Calculated properties

Within r2SCAN+rVV10, IrI2Br2 (space group P-1) is found to have a density of 6.27 g/cm³, an energy above competing phases of 14 meV/atom and a cohesive energy of 2.94 eV/atom.

Within DFT-r2SCAN, B2MoO6 (space group C2) is found to have a density of 3.65 g/cm³, an energy above competing phases of 71 meV/atom and a cohesive energy of 6.16 eV/atom.

Within DFT-r2SCAN, Zn3O2 (space group Pmc21) is found to have a density of 6.05 g/cm³, an energy above competing phases of 28 meV/atom, a cohesive energy of 3.30 eV/atom and a states at Fermi level of 0.05 per eV per atom.

Within DFT-r2SCAN, Ga2Ge2Ta (space group P4mm) is found to have a density of 8.23 g/cm³, an energy above competing phases of 217 meV/atom, a cohesive energy of 4.22 eV/atom and a states at Fermi level of 0.26 per eV per atom.

Within DFT-r2SCAN, Be4Te3Se (space group P-4m2) is found to have a density of 4.87 g/cm³, an energy above competing phases of 28 meV/atom and a cohesive energy of 3.62 eV/atom.

BaHfSnTe5 (space group P-1) was studied in DFT-r2SCAN, where its density equals 6.05 g/cm³ and its cohesive energy equals 3.80 eV/atom.

AsCrTi (space group Pnma) was studied in DFT-r2SCAN, where its density equals 6.47 g/cm³, its energy above competing phases equals 48 meV/atom, its cohesive energy equals 4.34 eV/atom and its states at Fermi level equals 0.24 per eV per atom.

Sr3Cr2O7 (space group I4/mmm) was studied in r2SCAN+U, where its density equals 5.41 g/cm³ and its energy above competing phases equals 6 meV/atom.

Hf4PtSi5 (space group P2_1/m) was studied in DFT-r2SCAN, where its density equals 10.47 g/cm³, its energy above competing phases equals 74 meV/atom, its cohesive energy equals 6.24 eV/atom and its states at Fermi level equals 0.27 per eV per atom.

CuF5Mo (space group C2/c) was studied in r2SCAN+U, where its density equals 4.40 g/cm³ and its energy above competing phases equals 43 meV/atom.

Ag4Cr5Se16V3 (space group P2/m) was studied in r2SCAN+rVV10, where its density equals 5.82 g/cm³, its energy above competing phases equals 22 meV/atom, its cohesive energy equals 3.86 eV/atom and its states at Fermi level equals 0.41 per eV per atom.

NiW (space group I4_1/amd) was studied in DFT-r2SCAN, where its density equals 15.11 g/cm³, its cohesive energy equals 6.08 eV/atom and its states at Fermi level equals 0.956 per eV per atom.

Within DFT-r2SCAN, Cu3PSe2S2 (space group Pmn21) is found to have a density of 4.92 g/cm³, an energy above competing phases of 19 meV/atom and a cohesive energy of 3.52 eV/atom.

Within DFT-r2SCAN, Cu5LaSi (space group Pnma) is found to have a density of 7.75 g/cm³, an energy above competing phases of 68 meV/atom, a cohesive energy of 4.24 eV/atom and a states at Fermi level of 0.24 per eV per atom.

Within r2SCAN+rVV10, Fe2S7Zr (space group Cm) is found to have a density of 3.50 g/cm³, an energy above competing phases of 222 meV/atom, a cohesive energy of 4.43 eV/atom and a states at Fermi level of 0.30 per eV per atom.

Within DFT-r2SCAN, Bi3Ni3O11 (space group Pn-3) is found to have a density of 8.95 g/cm³, an energy above competing phases of -2 meV/atom and a cohesive energy of 4.12 eV/atom.

AsF5Sr2Ti2 (space group P2/c) was studied in r2SCAN+U, where its density equals 4.40 g/cm³, its energy above competing phases equals -53 meV/atom and its states at Fermi level equals 0.01 per eV per atom.

NiV2 (space group I4/mmm) was studied in DFT-r2SCAN, where its density equals 7.05 g/cm³, its cohesive energy equals 4.70 eV/atom and its states at Fermi level equals 0.60 per eV per atom.

In experiments on GeSe (Pnma), the cohesive energy is 642 kJ/mol, or 3.33 eV per atom (heats of formation). In experiments on GeSe (orthorhombic, Pnma), the density is 5.6 g/cm³ (298 K). cubic GeSe was studied in r2SCAN+rVV10, where its density equals 5.76 g/cm³, its energy above competing phases equals 76 meV/atom, its cohesive energy equals 3.55 eV/atom and its states at Fermi level equals 0.00 per eV per atom.

Experiment gives Ca3N2 (hexagonal) a density of 2.62 g/cm³. Within DFT-r2SCAN, Ca3N2 (space group R-3c) is found to have a density of 2.72 g/cm³, an energy above competing phases of 17 meV/atom and a cohesive energy of 4.10 eV/atom.

GeO3Y (space group Pnma) was studied in DFT-r2SCAN, where its density equals 4.91 g/cm³, its energy above competing phases equals 61 meV/atom and its cohesive energy equals 6.08 eV/atom.

CrOsO4 (space group P2/c) was studied in r2SCAN+U, where its density equals 8.25 g/cm³ and its energy above competing phases equals 24 meV/atom.

Cu2CdMn(AsO4)2 (space group C2/m) was studied in r2SCAN+U, where its density equals 5.60 g/cm³ and its energy above competing phases equals 22 meV/atom.

Within DFT-r2SCAN, Ga4Mo2Zr (space group I4/mmm) (spin-restricted) is found to have a density of 8.29 g/cm³, a cohesive energy of 4.38 eV/atom and a states at Fermi level of 0.424 per eV per atom.